crystal	space group	system	functional	remark	result
V9O17	P-1	-	DFT (r2SCAN)	doubtful: the cells may differ in a second way, such as a distortion that only some of them made, so their differences needn't come from the stated change	mean distance to the nearest neighbour 1.844 Å; shortest distance from O to its first shell of neighbours 1.727 Å; longest distance from O to its first shell of neighbours 2.146 Å
Al4InP2Sb3	Imm2	+1.5% uniaxial strain along [001], other dimensions held	hybrid DFT (HSE06)	-	mean distance to the nearest neighbour 2.501 Å; shortest distance from Al to its first shell of neighbours 2.384 Å; longest distance from Al to its first shell of neighbours 2.686 Å
Ga2Sb4N3P3	P3m1	on the lattice of Ga2Al4N3P3	DFT (r2SCAN)	-	mean distance to the nearest neighbour 2.142 Å; mean distance from the Sb site to its first shell of neighbours 2.267 Å
bcc Fe	Im-3m	spins 120° spiral	DFT (PBEsol)	-	mean distance to the nearest neighbour 2.412 Å
MgCo6GaC2	Fm-3m	+3% uniaxial strain along [111], other dimensions held	DFT (PBEsol)	-	mean distance to the nearest neighbour 2.021 Å; shortest distance from Co to its first shell of neighbours 1.870 Å; longest distance from Co to its first shell of neighbours 1.873 Å
Sc4ZrNi5	P4/mmm	+1.5% shear strain between [001] and [100]	DFT (r2SCAN)	-	mean distance to the nearest neighbour 2.710 Å; shortest distance from Zr to its first shell of neighbours 2.692 Å; longest distance from Zr to its first shell of neighbours 2.716 Å
Cr3C2	P4/mbm	+1.5% biaxial strain in the (110) plane, other dimensions held	DFT (r2SCAN)	-	mean distance to the nearest neighbour 1.951 Å; shortest distance from Cr to its first shell of neighbours 2.125 Å; longest distance from Cr to its first shell of neighbours 2.233 Å
ordered Cs1.5Na1.5Sb	P3m1	on the lattice of Cs3Na3Bi2	hybrid DFT (HSE06)	-	mean distance to the nearest neighbour 3.485 Å; mean distance from the Sb site to its first shell of neighbours 3.580 Å
Lu4SiSe3	I4/mmm	on the lattice of Y4SiSe3	DFT (PBEsol)	-	mean distance to the nearest neighbour 2.809 Å; mean distance from the Lu site to its 6 nearest neighbours 2.859 Å
Co3PtCu4	P2/m	+1.6% biaxial strain in the (001) plane, other dimensions held	DFT (r2SCAN)	-	mean distance to the nearest neighbour 2.511 Å; shortest distance from Pt to its first shell of neighbours 2.598 Å; longest distance from Pt to its first shell of neighbours 2.684 Å
L10 NiFe	P4/mmm	+3.38% shear strain between [001] and [100]	DFT (PBEsol)	-	mean distance to the nearest neighbour 2.453 Å; shortest distance from Ni to its first shell of neighbours 2.453 Å; longest distance from Ni to its first shell of neighbours 2.513 Å
TiNi3Ge2	P63/mmc	-2.4% uniaxial strain along [0001], other dimensions held	DFT (r2SCAN)	-	mean distance to the nearest neighbour 2.419 Å; shortest distance from Ti to its first shell of neighbours 2.644 Å; longest distance from Ti to its first shell of neighbours 2.791 Å
Pd3Ni3GeSi5	P4mm	-3.6% uniaxial strain along [110], other dimensions held	DFT (r2SCAN)	-	mean distance to the nearest neighbour 2.341 Å; shortest distance from Ni to its first shell of neighbours 2.263 Å; longest distance from Ni to its first shell of neighbours 2.832 Å
Sr3Ti2O7	I4/mmm	on the lattice of Sr3Ge2O7	hybrid DFT (HSE06)	-	mean distance to the nearest neighbour 2.065 Å; mean distance from the Ti site to its 6 nearest neighbours 1.920 Å
Ag2PdO2	Immm	+2% biaxial strain in the (010) plane, other dimensions held	DFT (r2SCAN)	-	mean distance to the nearest neighbour 2.147 Å; shortest distance from Ag to its first shell of neighbours 2.280 Å; longest distance from Ag to its first shell of neighbours 2.280 Å
body-centered cubic SF6	-	at 2 GPa	HSE06+D3	-	mean distance to the nearest neighbour 1.559 Å; shortest distance from F to its first shell of neighbours 1.559 Å; longest distance from F to its first shell of neighbours 1.559 Å
MnFe2Ni	P4/mmm	+1.6% biaxial strain in the (001) plane, other dimensions held	DFT (PBEsol)	doubtful	mean distance to the nearest neighbour 2.473 Å; shortest distance from Fe to its first shell of neighbours 2.470 Å; longest distance from Fe to its first shell of neighbours 2.499 Å
MoRuCo	P63/mmc	+2.25% uniaxial strain along [1-100], other dimensions held	DFT (r2SCAN)	-	mean distance to the nearest neighbour 2.481 Å; shortest distance from Ru to its first shell of neighbours 2.614 Å; longest distance from Ru to its first shell of neighbours 2.784 Å
GeSe2	I-42d	-1.5% biaxial strain in the (110) plane, other dimensions held	hybrid DFT (HSE06)	-	mean distance to the nearest neighbour 2.363 Å; shortest distance from Ge to its first shell of neighbours 2.363 Å; longest distance from Ge to its first shell of neighbours 2.364 Å
ZnSc4As4S	R3m	-1.5% uniaxial strain along [11-20], other dimensions held	DFT (r2SCAN)	-	mean distance to the nearest neighbour 2.531 Å; shortest distance from As to its first shell of neighbours 2.390 Å; longest distance from As to its first shell of neighbours 2.647 Å
BaSrIn2P2	P-3m1	on the lattice of BaSrAg2P2	DFT (r2SCAN)	-	mean distance to the nearest neighbour 2.843 Å; mean distance from the In site to its 3 nearest neighbours 2.718 Å
In5As2Sb3	Immm	on the lattice of In5P2Sb3	DFT (r2SCAN)	-	mean distance to the nearest neighbour 2.861 Å; mean distance from the As site to its 6 nearest neighbours 2.852 Å
SnTe2	P63mc	+3% uniaxial strain along [0001], other dimensions held	r²SCAN+D3(BJ)	-	mean distance to the nearest neighbour 2.966 Å; shortest distance from Sn to its first shell of neighbours 2.963 Å; longest distance from Sn to its first shell of neighbours 2.971 Å
Hf3IrPdIn3	P-6	on the lattice of Ti3IrPdIn3	DFT (r2SCAN)	-	mean distance to the nearest neighbour 2.757 Å; mean distance from the Hf site to its 12 nearest neighbours 2.933 Å